transition-state theory on RPBE//r²SCAN+rVV10 gives the ligand transfer O* + CCl4 → O-CCl3* + Cl*, which hands Cl to a top Al atom (originally bonded to 3 O) on bare amorphous Al₂O₃ surface (1.11 nm² surface cell) (remark: not checked against measurements; one patch of a glass that a learned potential made) a log10 of the pseudo-first-order rate constant in s⁻¹ per free site, from the gas at 1 Torr and 150 °C of -6.6, a log10 of the pseudo-first-order rate constant in s⁻¹ per free site, from the gas at 1 Torr and 250 °C of -4.9 and a log10 of the pseudo-first-order rate constant in s⁻¹ per free site, from the gas at 1 Torr and 350 °C of -3.8.
rev-vdW-DF2 gives the band of the bend of NH bonded to two Si (mixed with the antisymmetric Si-N stretch of NH bonded to two Si; one mode per cell) at the reacting site after the step N-H* + Hf(NMe2)4 → N-Hf(NMe2)3* + HNMe2 on NH₂/NH-terminated β-Si₃N₄(0001) (6.0 NH₂ nm⁻², 6.0 NH nm⁻²) (cell area 1.5 nm²) (remark: such values missed their lab check in r2SCAN+rVV10; the product may have lower forms) a harmonic wavenumber of 1128 1/cm.
HSE06-D3(BJ)//r²SCAN+rVV10 with a ωB97M-V cluster correction gives the etch step (*O)SnF3 + HF(g) + H2O(g) → *OH + H2O(g) + SnF4(g) (HF breaking the last Sn-O back bond, with H2O as the proton's relay; once the site has reacted with 2 HF; Sn in place of the reacting Si atom; the site also has a dative bond to *OH) on α-cristobalite SiO2(101) with 4.9 single silanols per nm² (1.63 nm² cell) (remark: not checked against measurements; other bonds change too) a reaction energy from separated reactants to separated products of 1.22 eV and a final-state energy relative to the separated reactants (products still adsorbed) of -0.96 eV.
scalar-relativistic ωB97M-V predicts that the Ar + Kr system (two neutral atoms in free space) (lowest electronic state found, relative to the separated-atom limit) (remark: the same calculation in r2SCAN missed its lab check on noble gases' repulsion below 80 eV) has a pair potential V(r) at r = 0.5 Å of 1247.0 eV, a pair potential V(r) at r = 0.6 Å of 711.0 eV, a pair potential V(r) at r = 0.7 Å of 445.5 eV, a pair potential V(r) at r = 0.8 Å of 295.7 eV, a pair potential V(r) at r = 0.9 Å of 201.1 eV and a pair potential V(r) at r = 1 Å of 137.7 eV.
ωB97M-V/SMD//B3LYP-D4 predicts that the first intermediate in the aqueous cleavage of the Si-N bond of SiH(OH)2-NHSiH3 (a cluster model of silicon nitride) by water (helped by H3PO4) (3 further explicit waters, etchant at 1 mol/L, associative path; at this point: adduct) has a Wiberg index of the scissile Si–N bond to the leaving group of 0.43, a partial charge on the central Si from IAO population analysis of 1.61 e and a q_IAO(leaving N) of -0.94 e.
PBEsol on HSE06 geometries gives an iron-for-gallium substitution (Fe(Ga)) in InGaZnO₄ (space group P2/m, No. 10) (Ga and Zn ordered in rows, charge 0, spin 5/2, about Cs symmetry, nucleus: Ga with 5 O at 1.87 to 2.17 Å, 3.31 Å from the atom with the most spin, mean of 2 alike) a CQ(⁶⁹Ga) of 9.14 MHz and an atomic spin population (Voronoi partitioning) of 0.009 electrons.
r²SCAN+rVV10 gives the reaction EtOH → OEt* + H* (by O-H scission; EtOH = ethanol) on bare Mo(110) (1.12 nm² cell) an O–H separation at the saddle point for the bond that breaks of 1.18 angstrom, a lower bound on ν_imag of the transition state of 1156 1/cm and a zero-point correction to the activation energy measured from the separated reactants of -0.16 eV.
HSE06 on r²SCAN+rVV10 geometries gives rhombohedral BiAlO3 (space group R3c) a calculated bandgap of 4.0 eV.
ωB97M-V//r²SCAN+rVV10 predicts that the reaction HfI* + F* + HI(g) → HfI2* + HF(g) at a top Hf atom (originally bonded to 6 F) on amorphous HfF4 (1.39 nm² cell) (remark: not checked against measurements; one site of one small amorphous model) has a ΔE_uptake of the ligand of 0.43 eV.
r²SCAN+rVV10 gives isolated Ti atom on a suspended pristine 1H-MoS₂ monolayer (at the highest point of the minimum-energy path through the sheet) an out-of-plane distance from the center plane of the sheet of 0.00 angstrom, a QB(Ti) of 1.45 e, a Ti magnetic moment (Hirshfeld) of 0.00 Bohr magnetons, a net spin magnetization of 0 Bohr magnetons, a minimum Ti–S distance of 2.28 angstrom and a minimum Ti–Mo distance of 2.47 angstrom.
r²SCAN+rVV10 predicts that tetragonal (P42/nmc) HfO2 with Sc on 3.12% of the cation sites and H on 1.56% of the anion sites (stress-free, one quasi-random Hf31ScO63H cell) (remark: not checked against measurements) has an ε∞ (mean) of 4.78.
r²SCAN gives slip by 1/3[1-100] on (0001) in Ti (space group P6₃/mmc, No. 194) (2% in-plane biaxial tension (strain)) (remark: not checked against measurements; this method probably overstates the magnetism) an unstable stacking fault energy γ_usf with relaxation only normal to the slip plane of 476 mJ/m², a normalized displacement at the GSFE curve maximum, with atoms relaxed only normal to the fault plane of 0.73, a maximum restoring stress, relaxation along the plane normal only of 7.00 GPa and a generalized stacking fault energy (GSFE) at the end of the slip path, relaxed only normal to the fault plane of 364 mJ/m².
HSE06 + Boltzmann transport with a constant relaxation time gives LuAlB₄ (space group Cmmm, No. 65) (r²SCAN geometry, c < a < b setting) (remark: the same calculation in r2SCAN missed its lab check on Hall coefficients for a constant mean free path; so anisotropic that a polycrystal's value can lie far from the mean) a low-field ordinary Hall constant at 295 K for a field applied along the a direction (positive if hole-like) of -1.29 ×10⁻¹⁰ m³/C, an ordinary RH at 295 K (H ∥ b, low-field limit, negative if electron-like) of 2.75 ×10⁻¹⁰ m³/C, a low-field ordinary RH (295 K, H ∥ c) of -6.27 ×10⁻¹⁰ m³/C and an orientation-averaged normal Hall coefficient at 295 K (low field, negative for n-type conduction) of -1.60 ×10⁻¹⁰ m³/C.
GGA-PBEsol gives the polar Pca2₁ phase of ZrO₂ with 6.25 cat.% Ce (Zr₃₀Ce₂O₆₄ SQS (one configuration), (111) film strained biaxially by -3%, collective polarization reversal with role reversal of polar and spacer layers) (remark: not checked against measurements) an energy barrier to polarisation reversal, ΔEb of 8.7 meV per formula unit, a ΔE between final and initial polarization states, E_final − E_initial, with dopants kept on their original sites of 0.0 meV per formula unit and a half of the polarisation reversal 2P_s along the c-axis of 54.5 μC/cm2.
rev-vdW-DF2 gives the band of the Si-H stretch of SiH bonded to three Si (one mode per cell) at the reacting site after the step SbH3(g) → SbH2* + H* (at the two atoms of one dimer (bare Si and bare Si)) on Si(001)-2×1 surface without adsorbates (cell area 2.4 nm²) (remark: not checked against measurements; the product may have lower forms) an infrared intensity per cell for polarization perpendicular to the surface of 11 km/mol.
ωB97X-D3(BJ) gives gaseous SeF2⁻ (doublet, anion of: selenium difluoride) a selenium–fluorine distance (centre to ligand) of 1.951 angstrom and a ∠F–Se–F of 180 deg.
r²SCAN+rVV10 gives a perovskite cell of 4 SrTiO₃ units with co-substitution of 1 Sr by La and 1 Ti by Al (lowest-energy arrangement considered, +3% biaxial epitaxial strain, (001) film, SG P1) (remark: not checked against measurements; for one orientation of the dopants) an O weight at the valence band maximum (VBM) of 0.96, a CBM Ti fraction of 0.88 and a CBM O fraction of 0.09.
scalar-relativistic Hartree-Fock gives an isolated pair of neutral Al and I atoms (lowest electronic state found, relative to the separate atoms) (remark: not checked against measurements) a pair potential V(r) at r = 1.2 Å of 59.68 eV, a pair potential V(r) at r = 1.3 Å of 41.87 eV, a pair potential V(r) at r = 1.4 Å of 29.01 eV, a pair potential V(r) at r = 1.5 Å of 19.58 eV, a pair potential V(r) at r = 1.6 Å of 12.68 eV and a pair potential V(r) at r = 1.8 Å of 4.139 eV.
binary-encounter-Bethe (BEB) theory on Hartree-Fock orbitals with an ωB97M-V threshold gives gaseous CH2(SiH3)2 (name: 1,3-disilapropane) a peak value of the total electron ionisation cross-section Q_ion of 11.1 Å².
r²SCAN+rVV10 predicts that the reaction SiH2Cl2(g) + H* → SiH2Cl* + HCl(g) (exchange with a surface group; the two bonds swap partners) at a surface C atom on H-covered 4H-SiC(000-1) (0.98 nm² cell) has a final-state Si–C bond length (new bond) of 1.85 angstrom.
DD-r²SCAN gives a nitrogen-for-oxygen substitution (N(O)) in rutile GeO₂ (space group P4₂/mnm, No. 136) (energetically preferred configuration in each charge state) (remark: the supercell may bias an open shell's anisotropy; not checked against measurements) an algebraically smallest eigenvalue of Pij, the elastic dipole tensor, in the 0 charge state (positive if the crystal expands) of 2.6 eV, a second-largest principal component of the elastic dipole tensor for charge state 0 (positive if the defect expands the lattice) of 4.4 eV and a highest principal component of the elastic dipole tensor, P_max (charge state 0, positive for expansion of the host) of 4.7 eV.
r²SCAN+rVV10 predicts that a surface Ti atom (bonded to 5 N, and to Ru of the adsorbate; 0.1 Å above the adsorbate-free surface's top heavy atom) beside the adsorbed product of the step Ru(dmbd)(CO)3 → Ru(dmbd)(CO)2* + CO* (dmbd = 2,3-dimethylbutadiene) on pristine TiN (100) facet (θ = 0.86 nm⁻²) (remark: the product may have lower forms) has a shortest Ti-N bond distance of 2.11 angstrom, a largest bond length d(Ti–N) of 2.24 angstrom and an interatomic distance of the Ti-Ru bond (substrate to adsorbate) of 2.76 angstrom.
PBE0-D3(BJ)//ωB97X-D3(BJ) gives the gas-phase ion-pair formation e⁻ + 1-C4F8 → CF3CFCFCF2⁺ + F⁻ + e⁻ (parent molecule: octafluoro-1-butene) (remark: not checked against measurements) a minimum energy thermochemically required for the reaction at 0 K of 9.50 eV.
rev-vdW-DF2 on r²SCAN+rVV10 geometries predicts that the reaction Si-O + H2O → Si-OH + H-O of one molecule with one Si-O bond in vitreous MgSiO₃ (site-averaged over 3 representative bonds) (remark: barely checked against measurements; a learned potential made the glass; probably about 0.2 eV too low, to judge by coupled cluster on molecules; the search is unsure in glasses with a metal; at some sites the attacked bond doesn't fully break; includes the molecule's move from another atom, where it may react more easily) has an activation energy relative to the molecule's lowest-energy state next to the bond of 1.88 eV.